DFT results

Q: What does r2SCAN+rVV10 give for ZrSi$_{4}$Ge$_{5}$ (space group I$\bar{4}$m2) (remark: doubtful: it includes the strain energy of another functional's geometry)?
A: The enthalpy of formation is 0.1 eV/atom.